WC predicts that rhombohedral antimony arsenide (R3m, no. 160) (remark: doubtful: it includes the strain energy of another functional's geometry) has an enthalpy of mixing ΔH_mix with respect to pure R3̄m antimony and R3̄m arsenic of -9.769 meV atom⁻¹.